Calculated properties

When the reaction Ru(dmbd)(CO)2* + H2 → RuH(dmbd)(CO)2* + H* (with that H on an atom that held the fragment) on amorphous MoO3 with 4.1 OH per nm² (a model of molybdenum's native oxide), carrying the product of Ru(dmbd)(CO)3 → Ru(dmbd)(CO)2* + CO (cell footprint 1.46 nm², gas pressure set to 10 Pa) is calculated with transition-state theory on r2SCAN+rVV10 (remark: not checked against measurements; a structure isn't fully relaxed; from a constrained structure, not a true saddle; its electronic state is in doubt; one patch of a glass that a learned potential made; the adsorbed and transition states count from slightly different forms of the surface; the precursor's own reaction is doubtful; the product can fall back, so it assumes a further step that takes 1 s; the reference surface relaxed to a lower form; with estimated vibrations), the log10 of the site-normalised net rate (s⁻¹) at 150 °C, parallel reactions not considered is -4.6, the log10 of the site-normalised net rate (s⁻¹) at 250 °C, parallel reactions not considered is -3.8, the log10 of the site-normalised net rate (s⁻¹) at 350 °C, parallel reactions not considered is -4.9 and the log10 of the site-normalised net rate (s⁻¹) at 450 °C, parallel reactions not considered is -5.7. We ran transition-state theory on optB88-vdW//r2SCAN+rVV10 on the reaction Ru(tmm)(CO)3 → Ru(tmm)(CO)2* + CO* (Ru(tmm)(CO)3 = tricarbonyl(trimethylenemethane)ruthenium) at a full inhibitor layer of diethyl disulfide (bound by Et2S2 → 2 C2H5S*; 2.5 per nm²), less one molecule per cell, on Ru (0001), bare (cell footprint 1.57 nm², gas pressure set to 10 Pa) (remark: not checked against measurements; from a constrained structure, not a true saddle; the inhibitors move aside, over an unknown barrier; with estimated vibrations) and found that its log10 of the site-normalised net rate (s⁻¹) at 150 °C, parallel reactions not considered is 4.2, its log10 of the site-normalised net rate (s⁻¹) at 250 °C, parallel reactions not considered is 4.2 and its log10 of the site-normalised net rate (s⁻¹) at 350 °C, parallel reactions not considered is 4.1. When the reaction C8H18O3P* + H2 → OctPO3H2 + H* at a full inhibitor layer of octylphosphonic acid (bound by OctPO3H2 → PC8H18O3* + ½ H2; 5.0 per nm²) on clean (100) surface of TiN (cell footprint 1.78 nm², gas pressure set to 10 Pa) is calculated with transition-state theory on rev-vdW-DF2//r2SCAN+rVV10 (remark: r2SCAN+rVV10 missed its lab check on layers' densities and losses; the saddle may be that of another motion), the log10 of the site-normalised net rate (s⁻¹) at 150 °C, parallel reactions not considered is -36.9, the log10 of the site-normalised net rate (s⁻¹) at 250 °C, parallel reactions not considered is -27.4, the log10 of the site-normalised net rate (s⁻¹) at 350 °C, parallel reactions not considered is -21.0 and the log10 of the site-normalised net rate (s⁻¹) at 450 °C, parallel reactions not considered is -16.4. When the reaction Ru(chd)(CO)3 → Ru(chd)(CO)2* + CO* (Ru(chd)(CO)3 = tricarbonyl(1,3-cyclohexadiene)ruthenium) at a full inhibitor layer of acetylacetone (enol) (bound by Hacac → C5H7O2* + ½ H2; 2.7 per nm²) on bare Cu(111) (1.48 nm² cell, gas at 10 Pa) is calculated with transition-state theory on rev-vdW-DF2//r2SCAN+rVV10 (remark: not checked against measurements; an unconfirmed saddle; the inhibitors move aside, over an unknown barrier; with estimated vibrations), the log10 of the site-normalised net rate (s⁻¹) at 150 °C, parallel reactions not considered is -12.3, the log10 of the site-normalised net rate (s⁻¹) at 250 °C, parallel reactions not considered is -10.3 and the log10 of the site-normalised net rate (s⁻¹) at 350 °C, parallel reactions not considered is -9.5. When the reaction OMe* + HfCl4 → Cl* + HfCl3(OMe) on α-cristobalite SiO2(101) with 4.9 OCH3 per nm² (1.63 nm² cell, gas at 10 Pa) is calculated with transition-state theory on optB88-vdW//r2SCAN+rVV10 (remark: r2SCAN+rVV10 missed its lab check on sticking probabilities), the log10 of the site-normalised net rate (s⁻¹) at 150 °C, parallel reactions not considered is -6.6, the log10 of the site-normalised net rate (s⁻¹) at 250 °C, parallel reactions not considered is -5.7, the log10 of the site-normalised net rate (s⁻¹) at 350 °C, parallel reactions not considered is -5.1 and the log10 of the site-normalised net rate (s⁻¹) at 450 °C, parallel reactions not considered is -4.6. When the reaction Mo(CO)6 → MoC6O6* (in which its C bonds to the surface's O) on bare amorphous HfO2 surface (cell footprint 1.19 nm², gas pressure set to 10 Pa) is calculated with transition-state theory on r2SCAN+rVV10 (remark: this method missed its lab check on sticking probabilities; one patch of a glass that a learned potential made; the product can fall back, so it assumes a further step that takes 1 s), the log10 of the site-normalised net rate (s⁻¹) at 150 °C, parallel reactions not considered is 0.4, the log10 of the site-normalised net rate (s⁻¹) at 250 °C, parallel reactions not considered is -2.5, the log10 of the site-normalised net rate (s⁻¹) at 350 °C, parallel reactions not considered is -4.4 and the log10 of the site-normalised net rate (s⁻¹) at 450 °C, parallel reactions not considered is -5.8. We ran transition-state theory on rev-vdW-DF2//r2SCAN+rVV10 on the reaction F* + MoCl5 → Cl* + MoFCl4 at a full inhibitor layer of aniline (bound by aniline → aniline*; 0.9 per nm²) on amorphous Al2O3 with 7.2 F per nm² (1.11 nm² cell, gas at 10 Pa) (remark: not checked against measurements; from a constrained structure, not a true saddle; one patch of a glass that a learned potential made; the products lie above the transition state; the slab has a lower form; with estimated vibrations) and found that its log10 of the site-normalised net rate (s⁻¹) at 250 °C, parallel reactions not considered is -0.9, its log10 of the site-normalised net rate (s⁻¹) at 400 °C, parallel reactions not considered is -1.0 and its log10 of the site-normalised net rate (s⁻¹) at 550 °C, parallel reactions not considered is -1.1. When the reaction MoO2(acac)2 → MoC10H14O5* + O* (MoO2(acac)2 = bis(acetylacetonato)dioxomolybdenum) on Si(100)-(2×1) with H-Si-Si-H surface dimers (one H per dimer atom) (cell footprint 2.36 nm², gas pressure set to 10 Pa) is calculated with transition-state theory on rev-vdW-DF2//r2SCAN+rVV10 (remark: this method missed its lab check on sticking probabilities; other bonds change too; the product can fall back, so it assumes a further step that takes 1 s), the log10 of the site-normalised net rate (s⁻¹) at 150 °C, parallel reactions not considered is -1.0, the log10 of the site-normalised net rate (s⁻¹) at 250 °C, parallel reactions not considered is -2.6, the log10 of the site-normalised net rate (s⁻¹) at 350 °C, parallel reactions not considered is -4.6 and the log10 of the site-normalised net rate (s⁻¹) at 450 °C, parallel reactions not considered is -6.1. We ran transition-state theory on r2SCAN+rVV10 on the reaction PH2(tBu) → PH2* + tBu* (PH2(tBu) = (tert-butyl)phosphine) on Ge(100)-(2×1) with H-Ge-Ge-H surface dimers (one H per dimer atom) (cell footprint 1.28 nm², gas pressure set to 10 Pa) (remark: this method missed its lab check on sticking probabilities; a higher saddle may lie on the way; a lower path may exist; with estimated vibrations) and found that its log10 of the site-normalised net rate (s⁻¹) at 150 °C, parallel reactions not considered is -35.1, its log10 of the site-normalised net rate (s⁻¹) at 250 °C, parallel reactions not considered is -28.4, its log10 of the site-normalised net rate (s⁻¹) at 350 °C, parallel reactions not considered is -23.9 and its log10 of the site-normalised net rate (s⁻¹) at 450 °C, parallel reactions not considered is -21.0. We ran transition-state theory on optB88-vdW//r2SCAN+rVV10 on the reaction Si-H* + Ru(tmm)(CO)3 → Si-Ru(CO)3(tmm·H)* (Ru(tmm)(CO)3 = tricarbonyl(trimethylenemethane)ruthenium) on SiC (4H polytype, (0001) surface, one H bound to each top Si) (cell footprint 0.98 nm², gas pressure set to 10 Pa) (remark: r2SCAN+rVV10 missed its lab check on sticking probabilities; on the hexagonally stacked one of this polytype's two terraces; the product can fall back, so it assumes a further step that takes 1 s; with estimated vibrations) and found that its log10 of the site-normalised net rate (s⁻¹) at 150 °C, parallel reactions not considered is -20.2, its log10 of the site-normalised net rate (s⁻¹) at 250 °C, parallel reactions not considered is -16.4, its log10 of the site-normalised net rate (s⁻¹) at 350 °C, parallel reactions not considered is -13.8 and its log10 of the site-normalised net rate (s⁻¹) at 450 °C, parallel reactions not considered is -13.0. When the reaction Ru(chd)(CO)2* + H2 → RuH(CO)2(chd·H)* on AlN(0001), with NH2 on three in four of the top Al atoms and NH3 on the rest, carrying the product of Ru(chd)(CO)3 → Ru(chd)(CO)2* + CO (cell footprint 1.00 nm², gas pressure set to 10 Pa) is calculated with transition-state theory on optB88-vdW//r2SCAN+rVV10 (remark: not checked against measurements; the polar slab has an unscreened field; the product can fall back, so it assumes a further step that takes 1 s; the surface rearranged as it relaxed), the log10 of the site-normalised net rate (s⁻¹) at 150 °C, parallel reactions not considered is -4.4, the log10 of the site-normalised net rate (s⁻¹) at 250 °C, parallel reactions not considered is -5.6, the log10 of the site-normalised net rate (s⁻¹) at 350 °C, parallel reactions not considered is -6.5 and the log10 of the site-normalised net rate (s⁻¹) at 450 °C, parallel reactions not considered is -7.1. When the reaction Ru(EtCp)2 → C14H17Ru* + H* (by C-H scission, and then H2O leaves to the gas; Ru(EtCp)2 = bis(ethylcyclopentadienyl)ruthenium) at a full inhibitor layer of 3-hexyne (bound by hexyne + H* → C6H11*; 2.8 per nm²) on model native oxide of Cu: Cu2O(100), bridging OH coverage 5.6 per nm² (cell footprint 1.43 nm², gas pressure set to 10 Pa) is calculated with transition-state theory on rev-vdW-DF2//r2SCAN+rVV10 (remark: not checked against measurements; from a constrained structure, not a true saddle; the highest top is that of the by-product's leaving; with estimated vibrations), the log10 of the site-normalised net rate (s⁻¹) at 150 °C, parallel reactions not considered is -22.0, the log10 of the site-normalised net rate (s⁻¹) at 250 °C, parallel reactions not considered is -17.9 and the log10 of the site-normalised net rate (s⁻¹) at 350 °C, parallel reactions not considered is -15.0.